Computed values

Compound, Space group, System, Functional, Remark, Conduction band minimum below the vacuum level [eV], expt.
Cd2BaCs2Se4, C2/m, "(010) slab, d_slab = 6.7 Å", HLE16, -, 2.8, -
ScAgTe2O8, Cmmm, "(010) surface, 10.7 Å film", r2SCAN, -, 5.7, -
SiAsS, P-1, "2D form, 4L", HLE17, doubtful: the cell may not be fully relaxed, 4.7, -
PbGeI4, C2/m, "2D form, 4L", HISS+SOC, -, 4.1, -
Sb2SSe2, R-3m, "sheet, 2 layers", LDA, -, 5.2, -
Cd2MgSSe2, Cmc21, "(100) slab, d_slab = 12.6 Å", HSE03, -, 4.0, -
NbAgRb2Se4, Fddd, "(100) slab, d_slab = 6.0 Å", r2SCAN, -, 3.5, -
BaO, P63/mmc, "(10-10) slab, d_slab = 3.9 Å", PBEsol, -, 1.1, "BaO (Fm-3m): electron affinity = 1 eV (single crystal, approximate value, optical)"
AgCuGeSe3, Cc, "(010) surface, 12.1 Å film", r2SCAN, -, 4.8, -
ZnCd2MgS4, R3m, "(11-20) slab, d_slab = 4.0 Å", r2SCAN, -, 3.6, -
SnPbTe2, Amm2, "2D form, 2L", rSCAN, doubtful, 3.2, -
Mo5S3Se7, Cm, "2D form, thickness 1 layer", r2SCAN, doubtful, 4.1, -